With DFT-r2SCAN, we obtain for In$_3$SbTe$_2$ (P-3m1) a computed band gap E$_g$ of 0.00 eV.
With r2SCANh, we obtain for strontium europium tin oxide (Sr$_3$EuSn$_{12}$O$_{16}$) (P-6) a computed band gap E$_g$ of 1.26 eV.
With DFT-PBEsol, we obtain for niobium silicide (Nb$_2$Si) (P6$_2$22) a computed band gap E$_g$ of 0.00 eV.
Calculations on magnesium zinc indium telluride (Mg$_6$Zn$_4$In$_3$Te$_{14}$) (P-3m1) with r2SCAN+rVV10 yield a computed band gap E$_g$ of 0.00 eV.
With DD-r2SCANH with spin-orbit coupling, we obtain for IrSiTe (Fdd2) a computed band gap E$_g$ of 1.07 eV.
Calculations on CaCoAs$_2$O$_7$ (P2$_1$/c) with r2SCAN+U yield a computed band gap E$_g$ of 3.14 eV.
Calculations on Li$_2$In$_5$As$_3$Te$_4$ (Cmc2$_1$) with DFT-HSE06 yield a computed band gap E$_g$ of 1.09 eV.
Calculations on lead iridium oxide (Pb$_2$IrO$_4$) (Pbam) with DFT-HSE06 yield a computed band gap E$_g$ of 0.00 eV.
With G0W0 with spin-orbit coupling, we obtain for CdZn2Te3 (Cc) a computed band gap E$_g$ of 1.96 eV.
Calculations on mercury tantalum oxide (Hg$_2$Ta$_2$O$_7$) (C2/c) with DFT-r2SCAN yield a computed band gap E$_g$ of 1.73 eV. In the lab, Hg2Ta2O7 (Fd-3m) shows a band gap of 1.8 eV.
Calculations on KAl$_2$PSe$_2$ (P-4m2) with DFT-HSE06 yield a computed band gap E$_g$ of 2.55 eV.
With DFT-HSE06, we obtain for RhTaO4 (Cmmm) a computed band gap E$_g$ of 1.21 eV.
Calculations on BiZn$_2$O$_3$(OH)$_3$ (P2$_1$/m) with DD-RSH-CAM with spin-orbit coupling yield a computed band gap E$_g$ of 4.27 eV.
With DFT-HSE06, we obtain for cesium sodium lutetium telluride (CsNaLu$_2$Te$_4$) (Cmcm) a computed band gap E$_g$ of 1.80 eV.
With DFT-HSE06, we obtain for lithium magnesium oxide (Li$_4$MgO$_3$) (Pbcn) a computed band gap E$_g$ of 6.07 eV.
With DFT-HSE06, we obtain for gadolinium copper tantalum oxide (Gd$_7$Cu$_{16}$TaO$_{32}$) (C2) a computed band gap E$_g$ of 1.33 eV.